Calculated properties

## PbCdSnS3 (P3m1), neutral sulfur-on-lead antisite (SPb), 24-atom supercell, referenced to the pure elements
GGA-PBEsol results
formation energy E_f: 1.70 eV

## Ta3Mo (Pmma), neutral tantalum vacancy (VTa) (site 2 of 3), 32-atom supercell, Mo-rich conditions
HSE06 hybrid DFT results
remark: doubtful: it includes the strain energy of another functional's geometry
formation energy E_f: 3.38 eV

## HfIrCu4 (F-43m), neutral interstitial hydrogen atom (H_i), 24-atom supercell, referenced to the pure elements
PET-OMat-S (machine-learned potential) results
formation energy E_f: 0.05 eV

## double perovskite LiLa2ReO6, neutral lithium-on-lanthanum antisite (LiLa), 40-atom supercell, referenced to the pure elements
r2SCAN meta-GGA results
remark: doubtful
formation energy E_f: 4.15 eV